First-principles data

compound, space group, case, functional, calculated VBM–CBM gap [eV]
AlB2N3, "C2/m, no. 12", at p = 2 GPa, DFT (LDA), 2.6
Pb3Zn3TeS2Se3, "P31m, no. 157", -, GLLB-SC, 1.9